HSE06 on r2SCAN+rVV10 geometries gives zinc-blende-type AlN alloyed with La at a cation fraction of 8.33% (relaxed lattice parameters and positions (zero stress), one Al44La4N48 SQS, no configurational averaging) (remark: not checked against measurements) a VBM relative to wurtzite, aligned at the anions of 0.19 eV and a CBM offset from the wurtzite phase with alignment at the anions of -0.55 eV.

HSE06 on r2SCAN+rVV10 geometries predicts that layered hexagonal AlN (layers constrained to be planar) with 8.33% of all cations replaced by Y, exclusively in alternate basal planes (unstrained Al44Y4N48 supercell) (remark: not checked against measurements) has a VBM relative to wurtzite, aligned at the anions of 1.19 eV and a CBM offset from the wurtzite phase with alignment at the anions of 0.13 eV.

HSE06 on r2SCAN+rVV10 geometries gives rock salt Al0.75Sc0.25N with P on 8.33% of the anion sites (relaxed lattice parameters and positions (zero stress), one Al36Sc12P4N44 SQS, no configurational averaging) (remark: not checked against measurements) a VBM relative to wurtzite, aligned at the anions of 0.89 eV and a CBM offset from the wurtzite phase with alignment at the anions of 0.05 eV.

HSE06 on r2SCAN+rVV10 geometries predicts that cubic zinc-blende AlN with Si substituted on 6.25% of the cation sites and 2.08% of the cation sites left vacant for charge compensation (relaxed lattice parameters and positions (zero stress), one Al44Si3N48 SQS, no configurational averaging) (remark: not checked against measurements) has a VBM relative to wurtzite, aligned at the anions of -0.12 eV and a CBM offset from the wurtzite phase with alignment at the anions of -1.25 eV.

HSE06 on r2SCAN+rVV10 geometries gives layered hexagonal (held flat) Ga0.75Sc0.25N with Lu on 12.5% of the cation sites (stress-free, one quasi-random Ga30Sc12Lu6N48 cell) (remark: not checked against measurements) a VBM relative to wurtzite, aligned at the anions of 0.86 eV and a CBM offset from the wurtzite phase with alignment at the anions of -0.06 eV.

HSE06 on r2SCAN+rVV10 geometries predicts that (Ca, Ta) co-doped layered hexagonal GaN with 33.3% Ca and 16.7% Ta on the cation sites, layers held flat (relaxed lattice parameters and positions (zero stress), one Ga24Ca16Ta8N48 SQS, no configurational averaging) (remark: not checked against measurements) has a VBM relative to wurtzite, aligned at the anions of -0.38 eV and a CBM offset from the wurtzite phase with alignment at the anions of -0.02 eV.

HSE06 on r2SCAN+rVV10 geometries gives Mg-doped rocksalt ZnO with 4.17% of the cation sites substituted (relaxed lattice parameters and positions (zero stress), one Zn46Mg2O48 SQS, no configurational averaging) (remark: not checked against measurements) a VBM relative to wurtzite, aligned at the anions of 0.01 eV and a CBM offset from the wurtzite phase with alignment at the anions of 0.27 eV.

HSE06 on r2SCAN+rVV10 geometries gives rock salt AlN with Cr on 41.7% of the cation sites (stress-free, one quasi-random Al28Cr20N48 cell) (remark: not checked against measurements; an electronic state is unsure) a VBM relative to wurtzite, aligned at the anions of -1.37 eV and a CBM offset from the wurtzite phase with alignment at the anions of 0.09 eV.

HSE06 on r2SCAN+rVV10 geometries gives zinc blende GaN with Ca on 16.7% of the cation sites and Zr on 16.7% of the cation sites (stress-free, one quasi-random Ga32Ca8Zr8N48 cell) (remark: not checked against measurements) a VBM relative to wurtzite, aligned at the anions of -0.24 eV and a CBM offset from the wurtzite phase with alignment at the anions of -0.06 eV.

HSE06 on r2SCAN+rVV10 geometries gives layered hexagonal (held flat) GaN with Zn on 16.7% of the cation sites and Ti on 16.7% of the cation sites (stress-free, one quasi-random Ga32Zn8Ti8N48 cell) (remark: not checked against measurements) a VBM relative to wurtzite, aligned at the anions of 0.31 eV and a CBM offset from the wurtzite phase with alignment at the anions of -0.23 eV.

HSE06 on r2SCAN+rVV10 geometries predicts that B1-phase AlN with Ca occupying 8.33% and Ge occupying 8.33% of cation sites (relaxed lattice parameters and positions (zero stress), one Al40Ca4Ge4N48 SQS, no configurational averaging) (remark: not checked against measurements) has a VBM relative to wurtzite, aligned at the anions of 0.15 eV and a CBM offset from the wurtzite phase with alignment at the anions of 0.34 eV.

HSE06 on r2SCAN+rVV10 geometries gives rock salt AlN with Zn on 4.17% of the cation sites and Hf on 4.17% of the cation sites (stress-free, one quasi-random Al44Zn2Hf2N48 cell) (remark: not checked against measurements) a VBM relative to wurtzite, aligned at the anions of 0.62 eV and a CBM offset from the wurtzite phase with alignment at the anions of -0.15 eV.

HSE06 on r2SCAN+rVV10 geometries gives B1-phase GaN with Mg occupying 12.5% and Hf occupying 12.5% of cation sites (relaxed lattice parameters and positions (zero stress), one Ga36Mg6Hf6N48 SQS, no configurational averaging) (remark: not checked against measurements) a VBM relative to wurtzite, aligned at the anions of -0.08 eV and a CBM offset from the wurtzite phase with alignment at the anions of -0.20 eV.

HSE06 on r2SCAN+rVV10 geometries gives h-BN-like Al0.67Sc0.33N with 18.8% Ti and 6.25% compensating vacancies on the cation sublattice, constrained to be planar (relaxed lattice parameters and positions (zero stress), one Al20Sc16Ti9N48 SQS, no configurational averaging) (remark: not checked against measurements) a VBM relative to wurtzite, aligned at the anions of 0.16 eV and a CBM offset from the wurtzite phase with alignment at the anions of -0.05 eV.

HSE06 on r2SCAN+rVV10 geometries predicts that h-BN-like Al0.75Sc0.25N with 12.5% Si and 4.17% compensating vacancies on the cation sublattice, constrained to be planar (relaxed lattice parameters and positions (zero stress), one Al28Sc12Si6N48 SQS, no configurational averaging) (remark: not checked against measurements) has a VBM relative to wurtzite, aligned at the anions of 0.38 eV and a CBM offset from the wurtzite phase with alignment at the anions of 0.01 eV.

HSE06 on r2SCAN+rVV10 geometries predicts that zinc blende Al0.83Sc0.17N with Ga on 16.7% of the cation sites (stress-free, one quasi-random Al32Sc8Ga8N48 cell) (remark: not checked against measurements) has a VBM relative to wurtzite, aligned at the anions of -0.17 eV and a CBM offset from the wurtzite phase with alignment at the anions of -0.75 eV.